Computed values

Within r2SCAN+rVV10, R-3c Al2O3(01-12) on Pna21 MgSiN2(010) is found to have a work of separation of 3.54 J/m², a shortest distance across of 1.71 Å and an interface dipole of -0.0846 eV.